Computed values

| Formula | Symmetry | Functional | Calculated band gap [eV] |
|---|---|---|---|
| CoAgCu3 | Imm2, orthorhombic | DFT-LDA | 0.0 |